Computed values

We ran HSE06 (partly with r²SCAN force constants) + T-matrix and Boltzmann transport on Pt on Si's site in 3C-SiC (F-43m) (charge +2, no free-carrier scattering, 1e20 defects/cm³, 300 K, relaxation-time approximation) (remark: the same calculation in r2SCAN missed its lab check on dopants that give free carriers; the defect's scattering is probably a little low; from a small supercell, whose images affect the defect strongly) and found that its upper cutoff frequency for 50% of the cumulative phonon thermal conductivity is 6.3 THz and its MFP below which phonons contribute 50% of the lattice thermal conductivity is 94 nm.

We ran PBEsol (partly with r²SCAN force constants) + T-matrix and Boltzmann transport on substitutional Sn on the Ge site (Sn_Ge) in zincblende Ge0.5Si0.5 (F-43m, cubic) (ordered model, neutral, 1e20 defects/cm³, 300 K, relaxation-time approximation) (remark: the same calculation in r2SCAN missed its lab check; the real, disordered material conducts heat much less well) and found that its upper cutoff frequency for 50% of the cumulative phonon thermal conductivity is 1.6 THz and its MFP below which phonons contribute 50% of the lattice thermal conductivity is 880 nm.

We ran HSE06 (partly with r²SCAN force constants) + T-matrix and Boltzmann transport on substitutional H on the N site (H_N) in cubic BN (charge -2, H relaxed off the site, like an interstitial beside a vacancy, no free-carrier scattering, 1e20 defects/cm³, 300 K, relaxation-time approximation) (remark: the same calculation in r2SCAN missed its lab check on dopants that give free carriers; the defect's scattering is probably a little low; from a small supercell, whose images affect the defect strongly) and found that its upper cutoff frequency for 50% of the cumulative phonon thermal conductivity is 6.4 THz and its MFP below which phonons contribute 50% of the lattice thermal conductivity is 390 nm.

We ran r²SCAN + T-matrix and Boltzmann transport on interstitial O in zinc-blende AlAs (F-43m) (neutral, 1e20 defects/cm³, 300 K, relaxation-time approximation) (remark: this method missed its lab check; rough, as an atom is too loosely held to be harmonic) and found that its upper cutoff frequency for 50% of the cumulative phonon thermal conductivity is 1.7 THz and its MFP below which phonons contribute 50% of the lattice thermal conductivity is 270 nm.

We ran r²SCAN + T-matrix and Boltzmann transport on substitutional As on the Ga site (As_Ga) in monoclinic Ga2O3 (octahedral Ga site, neutral, 1e20 defects/cm³, 300 K, relaxation-time approximation) (remark: this method missed its lab check) and found that its upper cutoff frequency for 50% of the cumulative phonon thermal conductivity is 2.1 THz and its MFP below which phonons contribute 50% of the lattice thermal conductivity is 87 nm.

When Sr on Al's site in α-Al2O3 (R-3c) (charge -1, Sr relaxed off the site, no free-carrier scattering, 1e20 defects/cm³, 300 K, relaxation-time approximation) is calculated with PBEsol (partly with r²SCAN force constants) + T-matrix and Boltzmann transport (remark: the same calculation in r2SCAN missed its lab check on dopants that give free carriers; the defect's scattering is probably a little low), the upper cutoff frequency for 50% of the cumulative phonon thermal conductivity is 4.4 THz and the MFP below which phonons contribute 50% of the lattice thermal conductivity is 38 nm.

We ran PBEsol (partly with r²SCAN force constants) + T-matrix and Boltzmann transport on Fe on Si's site in β-Si3N4 (P63/m) (charge -1, 5 unpaired electrons, no free-carrier scattering, 1e20 defects/cm³, 300 K, relaxation-time approximation) (remark: the same calculation in r2SCAN missed its lab check on dopants that give free carriers; the defect's scattering is probably a little low; leaves out scattering by the defect's spin or reorientation; this method makes the pure crystal's conductivity far too high) and found that its upper cutoff frequency for 50% of the cumulative phonon thermal conductivity is 3.1 THz and its MFP below which phonons contribute 50% of the lattice thermal conductivity is 310 nm.

We ran PBEsol (partly with r²SCAN force constants) + T-matrix and Boltzmann transport on a substitutional Te dopant (Te_Ge) in alpha-Ge (charge +2, no free-carrier scattering, 1e20 defects/cm³, 300 K, relaxation-time approximation) (remark: the same calculation in r2SCAN missed its lab check on dopants that give free carriers; from a small supercell, whose images affect the defect strongly; the host's gap nearly or wholly closes in this functional) and found that its upper cutoff frequency for 50% of the cumulative phonon thermal conductivity is 1.0 THz and its MFP below which phonons contribute 50% of the lattice thermal conductivity is 700 nm.